Calculated properties

Formula; Space group; System; Method; Remark; Result
LaBiO₂Se(010); No. 11; d_slab = 6.1 Å; r2SCAN meta-GGA; -; surface energy per unit area 0.70 J/m^2
Ga₅Al₂As₅Sb₂; No. 8; neutral Sb monovacancy (next to 4 Ga), 42-site supercell, all Δμ = 0 relative to the elemental phases; DFT-LDA; doubtful: it includes the strain energy of another functional's geometry; ΔEf 2.59 eV
HfTi₄Se₅Te₅; No. 156; neutral Ti monovacancy (site 2 of 4), 45-site supercell, all Δμ = 0 relative to the elemental phases; PET-OMat-S (machine-learned potential); doubtful: it includes the strain energy of another functional's geometry; ΔEf 5.57 eV
Mg2SeTe; P3m1; -; r²SCAN-L; -; theoretical band gap 2.28 eV
IrRhNi₂Al₄(110); No. 123; d_slab = 8.3 Å; HSE06 hybrid DFT; doubtful; near-Fermi-level density of states (DOS, window half-width ≈ 0.2 eV) 0.286 states/eV per atom
Cd₃Zn₂SSe₄; No. 160; -; MACE-MPA-0+D3(BJ) (machine-learned potential); -; formation enthalpy -0.62 eV per atom
VPt3S8; P-3m1; Ta substituting for Pt (site 1 of 2), 1 in 9; vdW-DF-cx; doubtful: it includes the strain energy of another functional's geometry; substitution energy -1.05 eV
In₇AlP₂Sb₆; No. 6; Mg dopant on an In site (site 3 of 7), 1 out of 14; r²SCAN+D3(BJ); -; substitution energy -0.11 eV
Ru₂Rh₉Pt; No. 123; neutral Rh monovacancy (site 3 of 4), 48 atoms/cell; r²SCAN+D3(BJ); -; near-Fermi-level density of states (DOS, window half-width ≈ 0.4 eV) 1.187 states/eV per atom
CaMgAg₆; No. 25; -; r2SCAN meta-GGA; -; near-Fermi-level density of states (DOS, window half-width ≈ 0.4 eV) 0.307 states/eV per atom
BaSrSeTe(11-20); No. 160; d_slab = 11.6 Å; HSE06 hybrid DFT; -; theoretical minimum direct band gap 2.283 eV
Hf₂TiTe₆; No. 148; neutral Cu interstitial defect, 36-site supercell, all Δμ = 0 relative to the elemental phases; HSE06+D3(BJ); doubtful: it includes the strain energy of another functional's geometry; ΔEf 0.29 eV
PbClI; No. 129; -; HSE06 hybrid DFT; -; formation enthalpy -0.98 eV per atom
VHfTaC₃(110); No. 107; d_slab = 8.8 Å; HSE03; -; theoretical band gap 0.00 eV
Y₂Au₂Hg₃; No. 12; -; DFT-LDA; doubtful: it includes the strain energy of another functional's geometry; formation enthalpy -0.67 eV per atom
TlIn₄I₅; No. 71; neutral In monovacancy (site 1 of 2), 30-site supercell, all Δμ = 0 relative to the elemental phases; SOGGA; doubtful: it includes the strain energy of another functional's geometry; ΔEf 0.55 eV
Sr2RuGa3; P63/mmc; neutral Sr vacancy, 36-atom cell; r2SCAN meta-GGA; -; "average nearest-neighbor outward relaxation at the defect site -0.010 Å; largest displacement of a host atom 0.462 Å"
cadmium metastannate(11-20); No. 161; d_slab = 8.3 Å; DFT (PBEsol); -; E_vac − E_VBM 6.57 eV
Nb3Ag; Fm-3m; -; r2SCAN meta-GGA; -; incompressibility 170 GPa
ZnHg₂S₃; No. 1; -; rVV10; -; "polycrystalline shear modulus in the Voigt-Reuss-Hill approximation 15.44 GPa; E_Hill 39.83 GPa; frequency of the highest optical mode at Γ in the computed cell 344.9 cm-1; Poisson's ratio (Voigt–Reuss–Hill average) 0.290; harmonic mean of the directional hole effective masses 1.243 m0"
Pt₂SSe₂Te; No. 4; free-standing 2D crystal, 4-layer-thick film; HSE12+SOC; doubtful; EA 5.19 eV
Hg₂Zn₄SeTe₅; No. 8; Cd dopant on a Hg site (next to 2 Se and 2 Te), 1 out of 6; DFT-LDA; -; "theoretical maximum gap around the Fermi energy 0.420 eV; theoretical E_LUMO − E_HOMO 0.420 eV"
Ac₂MnNiO₆; No. 12; Zn dopant on a Mn site, 1 out of 4; r2SCAN meta-GGA; -; "total spin moment per cell 15 Bohr magnetons; maximum spin magnetic moment on a single atom 2.811 Bohr magnetons"
HfTiN₂(11-20); No. 166; d_slab = 7.7 Å; HSE06 hybrid DFT; -; near-Fermi-level density of states (DOS, window half-width ≈ 0.2 eV) 0.355 states/eV per atom
PtZn₇Ag; No. 42; -; r²SCAN+D3(BJ)+SOC; doubtful: it includes the strain energy of another functional's geometry; PtZn₈–PtAg₈ mixing energy (I4/mmm endmembers as reference) -16.71 meV/atom
Li4Ca3Si2N6; C2/m; P substituting for N (4-fold site), 1 in 12; SevenNet-l3i5 (machine-learned potential); -; substitution energy 1.44 eV
AgZnGa(11-20); No. 156; d_slab = 7.3 Å; HSE06 hybrid DFT; -; theoretical band gap 0.00 eV
scandium(III) sulfide; No. 70; Pt dopant on a Sc site (site 1 of 2), 1 out of 16; DFT-LDA; doubtful: it includes the strain energy of another functional's geometry; substitution energy 5.31 eV
PtAg₃; -; thin (11-20)-oriented layer, ~8 Å thick ({110} of the parent cubic lattice), outermost Ag replaced by Mg; HSEsol; doubtful; near-Fermi-level density of states (DOS, window half-width ≈ 0.2 eV) 0.320 states/eV per atom
Cu4Zn4Al; I4/mmm; -; r2SCAN meta-GGA; -; near-Fermi-level density of states (DOS, window half-width ≈ 0.4 eV) 0.232 states/eV per atom
RbUCuS3; Cmcm; P substituting for S (5-fold site), 1 in 18; DFT (PBEsol); -; "cell length a 3.898 Å; b lattice parameter 14.50 Å; cell parameter along the c axis 10.10 Å; average distance from the impurity site to its closest neighbour 2.285 Å; change in cell volume per atom 0.124 %"
Mn₂PdPtTe₈; No. 12; -; PET-OMat-S (machine-learned potential); -; "polycrystalline transverse sound velocity 1.543 km s⁻¹; Debye temperature ΘD from the average sound velocity 173.9 K"